Computed values

Holes in ZrTiO4 [I41/a] was studied in r²SCAN with spin–orbit coupling, where its thermoelectric power at 900 K and a carrier density of 1e+18 cm⁻³ equals 841 uV/K, its thermoelectric power at 900 K and a carrier density of 1e+19 cm⁻³ equals 643 uV/K, its thermoelectric power at 900 K and a carrier density of 1e+20 cm⁻³ equals 445 uV/K and its thermoelectric power at 900 K and a carrier density of 1e+21 cm⁻³ equals 252 uV/K.